Q: What does RPBE give for Ti at the Σ17 (530)[001] STGB in bcc Mo (one solute atom per 0.87 nm²) (remark: the same calculation in r2SCAN missed its lab check)?
A: The ΔE_seg for the most stable segregation site, bulk Mo substitutional reference (negative = attractive) is 0.09 eV.

Q: What does scalar-relativistic CCSD(T) give for an isolated neutral He–Ba atom pair (lowest electronic state found, classical scattering by the repulsive part of the potential, by centre-of-mass energy) (remark: not checked against measurements)?
A: The MTCS at 100 eV is 2.05 Å², the MTCS at 300 eV is 1.01 Å², the MTCS at 1000 eV is 0.395 Å² and the MTCS at 3000 eV is 0.148 Å².

Task: estimate the DFT (PBEsol) result for the point defect Al_{Ge} in rutile germanium dioxide (space group P4_2/mnm) (charge -1).
Answer: on-site force constant of Al along the softest direction 14.0 eV/Å², intermediate principal value of the onsite force-constant tensor Φ_ii of the aluminum atom 16.8 eV/Å² and on-site IFC of Al (stiffest axis) 25.5 eV/Å²

Task: estimate the DFT (r2SCAN) result for Si on Hf's site next to interstitial O in HfO2 (space group Pca21) (in its lowest form at each charge) (remark: not checked against measurements).
Answer: charge-state -2 relaxation volume, Fermi level pinned to the valence band edge 8.6 Å^3, relaxation volume (charge state -2, electron reservoir at the CBM) 5.0 Å^3, dE_f/dε_∥ ((001) biaxial strain, tension positive, charge state -2, E_F = E_VBM) -15 meV/% and formation energy change per unit tensile strain under [100] uniaxial stress, q = -2, E_F at the valence band maximum -9 meV/%